DFT results

At the r2SCAN level, orthorhombic aluminum orthovanadate in Cmcm, orthorhombic shows a hole effective mass (harmonic mean over directions) of 1.923 m_e.
According to HSE06, tetragonal cesium silver carbide (CsAgC2) in P4/mmm, tetragonal (remark: doubtful) has a hole effective mass (harmonic mean over directions) of 0.982 m_e.
According to r2SCAN, tetragonal rubidium potassium sulfide (RbKS) in P42/mmc, tetragonal has a hole effective mass (harmonic mean over directions) of 2.676 m_e.
According to r2SCAN, Mg2TeO5 in Cmcm has a hole effective mass (harmonic mean over directions) of 2.340 m_e.